Computed values

bismuth antimonide (BiSb) (R3m, no. 160), +4.5% uniaxial strain along [0001]
functional: SCAN
calculated bandgap energy: 0.00 eV

CsLuHf2O6 (Amm2), at 1.5 GPa
functional: revTPSS
calculated bandgap energy: 4.08 eV